NaTl11Sr12Br24Cl12 (Cm), no spin | r2SCAN+rVV10 | density: 4.77 g/cm³ | cohesive energy: 3.68 eV/atom
Cm3NbO7 (C2221, No. 20) | r2SCAN meta-GGA | density: 9.88 g/cm³ | energy above competing phases: -11 meV/atom | cohesive energy: 6.84 eV/atom
Sc2Te3 (R-3m, No. 166) | r2SCAN meta-GGA | density: 5.05 g/cm³ | energy above competing phases: 56 meV/atom | cohesive energy: 4.36 eV/atom [expt.: Sc2Te3 (phase not stated): density = 5.29 g/cm³, cohesive energy = 4.38 eV per atom (heats of formation)]
MgAl2S4 (R-3m) | rev-vdW-DF2 | density: 2.37 g/cm³ | energy above competing phases: 42 meV/atom
V14Mo14O76Te (P1) | r2SCAN+rVV10 | density: 4.10 g/cm³ | energy above competing phases: 97 meV/atom | cohesive energy: 5.73 eV/atom
Ti2WO7 (C2/m, No. 12) | r2SCAN+U | density: 5.12 g/cm³
Mg2InN (Pmmn) | r2SCAN meta-GGA | density: 4.43 g/cm³ | cohesive energy: 3.21 eV/atom | states at Fermi level: 0.18 per eV per atom
W3MoNi4Pd4 (Pmmm, No. 47) | r2SCAN meta-GGA | density: 13.39 g/cm³ | cohesive energy: 5.39 eV/atom | states at Fermi level: 0.604 per eV per atom